manganese disulfide (MnS2) (space group P63mc) (spins up-up-down-down) was studied in rev-vdW-DF2, where its max. atomic spin moment ms equals 2.720 Bohr magnetons, its relative total energy (ferromagnetic start = 0) equals -2.238 meV per Mn atom and its N(E) within ~0.4 eV of EF equals 0.465 states/eV per atom. Experimentally, MnS2 (pyrite, Pa-3) has an ordered moment of 5 μB (for Mn).
W5NbTa2 (space group Amm2) was studied in DFT (r2SCAN), where its ρ equals 17.25 g cm⁻³, its mean nearest-neighbor separation equals 2.772 angstrom, its unit-cell parameter a equals 6.418 angstrom, its unit-cell edge length b equals 6.415 angstrom and its c-axis lattice parameter equals 12.85 angstrom.
In2ZnLi (space group R-3m) was studied in PET-MAD-S 1.6 (machine-learned potential), where its volume per atom equals 20.5 Å³ per atom.
NaLaIn2I6 (space group R3) was studied in hybrid DFT (HSE06), where its volume per atom equals 46.4 Å³ per atom.